{"compound": "CdZn4S3Te2", "space_group": "R3m", "method": "rMGGAC", "calculated direct gap E_g,dir [eV]": 1.373}
{"compound": "V2In", "space_group": "I4/mmm", "method": "r2SCAN+rVV10", "ρλ figure of merit for basal-plane transport [10⁻¹⁶ Ω m²]": 8.821, "ρλ product along [001] [10⁻¹⁶ Ω m²]": 50.38}
{"compound": "CSi3", "space_group": "P2/m", "method": "GFN1-xTB (tight binding)", "remark": "doubtful: it relaxed to a cell whose proportions differ from the given one's by over 8%", "atomic volume [Å³ per atom]": 15.0}
{"compound": "GaAl3As2Sb2", "space_group": "P3m1", "system": "+1.12% shear strain between [0001] and [11-20]", "method": "HISS+SOC", "calculated direct gap E_g,dir [eV]": 0.519, "energy relative to the unstrained structure [meV atom⁻¹]": 0.337, "stress in shear [GPa]": 0.375}
{"compound": "NbAuLi", "space_group": "Cmme", "system": "keeping the NbAuAg lattice", "method": "GGA-PBEsol", "lowest optical phonon frequency at Γ (imaginary shown as negative) [cm^-1]": 38.91}
{"compound": "RbCrTeS", "space_group": "Cm", "method": "GGA-PBEsol", "magnetic moment [μ_B/atom]": 0.75}
{"compound": "NaAuHPS4", "space_group": "P1", "method": "WC", "enthalpy of formation [eV/atom]": -0.37}
{"compound": "YAlO3", "space_group": "R-3c", "system": "ε_biax = +1.2% in the (0001) plane", "method": "HSE", "calculated direct gap E_g,dir [eV]": 6.716, "energy relative to the unstrained structure [meV atom⁻¹]": 4.382, "avg. in-plane stress (+ = tension) [GPa]": 6.037}
{"compound": "ordered Zn0.75Cd0.25", "space_group": "Pm-3m", "method": "optB88-vdW", "mean density of states in a window of roughly ±0.2 eV centred on E_F [states/eV per atom]": 0.334}
{"compound": "CdMg4S4Se", "space_group": "I-4m2", "method": "MS2", "m_e* [m₀]": 0.27}
{"compound": "BiSeO", "space_group": "I4/mmm", "method": "PBEsol+D3", "remark": "without LO-TO splitting", "highest Γ-point phonon frequency [cm^-1]": 411}
{"compound": "LiHg2TlSe2S2", "space_group": "C2", "method": "PET-MAD-S 1.6 (machine-learned potential)", "enthalpy of formation [eV/atom]": -0.52}
{"compound": "AuGa", "space_group": "Pnma", "method": "HSE", "remark": "doubtful: it relaxed to a cell whose proportions differ from the given one's by over 8%; without LO-TO splitting", "highest Γ-point phonon frequency [cm^-1]": 201}
{"compound": "Zr2CuPdAl2", "space_group": "C2/m", "method": "r²SCAN", "remark": "doubtful: the cells may be in different spin or electronic states, so their differences needn't come from the stated change", "energy relative to the composition-weighted average of ZrCuAl and ZrPdAl in their Imma forms [meV atom⁻¹]": -10.40}
{"compound": "BaPd3Ga2", "space_group": "P6/mmm", "method": "BEEF-vdW", "lowest optical phonon frequency at Γ (imaginary shown as negative) [cm^-1]": 39.71}
{"compound": "AlSe", "space_group": "P63/mmc", "method": "rev-vdW-DF2", "atomic volume [Å³ per atom]": 20.5}